{"formula": "PdSe2", "sg": "Pnnm", "xc": "r²SCAN", "real dielectric function ε_1(633 nm)": -2.1, "imaginary part of the dielectric constant at a wavelength of 633 nm": 15}
{"formula": "La8 P3 S4 Se1", "sg": "R-3m", "xc": "r2SCAN+rVV10", "real dielectric function ε_1(633 nm)": 2.2, "imaginary part of the dielectric constant at a wavelength of 633 nm": 1.1}
{"formula": "H4 Se4 Tl3", "sg": "P-1", "xc": "r2SCAN+rVV10", "real dielectric function ε_1(633 nm)": 3.6, "imaginary part of the dielectric constant at a wavelength of 633 nm": 2.3}
{"formula": "BaAu6In4", "sg": "P-6", "xc": "r²SCAN", "real dielectric function ε_1(633 nm)": -14, "imaginary part of the dielectric constant at a wavelength of 633 nm": 14}
{"formula": "SrCo2Ga9", "sg": "P6/mmm", "xc": "r²SCAN", "real dielectric function ε_1(633 nm)": 0.64, "imaginary part of the dielectric constant at a wavelength of 633 nm": 38}
{"formula": "B2 C3 Th3", "sg": "P2/m", "xc": "r²SCAN", "real dielectric function ε_1(633 nm)": 2.9, "imaginary part of the dielectric constant at a wavelength of 633 nm": 13}
{"formula": "Cr1 Fe6 Mn1", "sg": "R-3m", "xc": "r²SCAN", "real dielectric function ε_1(633 nm)": -0.25, "imaginary part of the dielectric constant at a wavelength of 633 nm": 32}
{"formula": "Te1 Y2 Zn1", "sg": "R-3m", "xc": "r2SCAN+rVV10", "real dielectric function ε_1(633 nm)": -0.70, "imaginary part of the dielectric constant at a wavelength of 633 nm": 9.2}
{"formula": "Ir1 Ta1 Zn1", "sg": "Cmcm", "xc": "r²SCAN", "real dielectric function ε_1(633 nm)": 6.5, "imaginary part of the dielectric constant at a wavelength of 633 nm": 20}
{"formula": "Cu1 Ge2 Pd1 Y1", "sg": "I-4m2", "xc": "r²SCAN", "real dielectric function ε_1(633 nm)": -1.2, "imaginary part of the dielectric constant at a wavelength of 633 nm": 15}
{"formula": "Sc2Ni9Al", "sg": "P4/mmm", "xc": "r²SCAN", "real dielectric function ε_1(633 nm)": -5.5, "imaginary part of the dielectric constant at a wavelength of 633 nm": 34}
{"formula": "Hf2 Pt2 Y1", "sg": "I4/mmm", "xc": "r²SCAN", "real dielectric function ε_1(633 nm)": -0.05, "imaginary part of the dielectric constant at a wavelength of 633 nm": 14}
{"formula": "As1 Sb3", "sg": "Pmm2", "xc": "r2SCAN+rVV10", "real dielectric function ε_1(633 nm)": -3.2, "imaginary part of the dielectric constant at a wavelength of 633 nm": 38}
{"formula": "Au3 Ge1 Sc4", "sg": "R-3m", "xc": "r²SCAN", "real dielectric function ε_1(633 nm)": 2.8, "imaginary part of the dielectric constant at a wavelength of 633 nm": 9.8}
{"formula": "La1 Nb2 Ru2", "sg": "I4/mmm", "xc": "r²SCAN", "real dielectric function ε_1(633 nm)": 5.6, "imaginary part of the dielectric constant at a wavelength of 633 nm": 24}
{"formula": "Nb4 Si5 V2", "sg": "Ibam", "xc": "r²SCAN", "real dielectric function ε_1(633 nm)": 4.0, "imaginary part of the dielectric constant at a wavelength of 633 nm": 19}
{"formula": "RhGeSb", "sg": "P21/c", "xc": "r²SCAN", "real dielectric function ε_1(633 nm)": 8.3, "imaginary part of the dielectric constant at a wavelength of 633 nm": 14}
{"formula": "B1 Si3 Zr5", "sg": "P63/mcm", "xc": "r²SCAN", "real dielectric function ε_1(633 nm)": 11, "imaginary part of the dielectric constant at a wavelength of 633 nm": 19}
{"formula": "Ni1 Sn1 Sr1", "sg": "P4/nmm", "xc": "r²SCAN", "real dielectric function ε_1(633 nm)": -1.3, "imaginary part of the dielectric constant at a wavelength of 633 nm": 12}
{"formula": "TbNi2Sb2", "sg": "P4/nmm", "xc": "r²SCAN", "real dielectric function ε_1(633 nm)": 0.56, "imaginary part of the dielectric constant at a wavelength of 633 nm": 19}
{"formula": "Au1 Bi1 Se1", "sg": "P3m1", "xc": "r2SCAN+rVV10", "real dielectric function ε_1(633 nm)": -22, "imaginary part of the dielectric constant at a wavelength of 633 nm": 39}
{"formula": "Au5 Pt1", "sg": "Cmmm", "xc": "r²SCAN", "real dielectric function ε_1(633 nm)": -11, "imaginary part of the dielectric constant at a wavelength of 633 nm": 13}
{"formula": "Ga4 La3 Si6", "sg": "P-3m1", "xc": "r²SCAN", "real dielectric function ε_1(633 nm)": 3.2, "imaginary part of the dielectric constant at a wavelength of 633 nm": 18}
{"formula": "Ni2B", "sg": "Fm-3m", "xc": "r²SCAN", "real dielectric function ε_1(633 nm)": -11, "imaginary part of the dielectric constant at a wavelength of 633 nm": 21}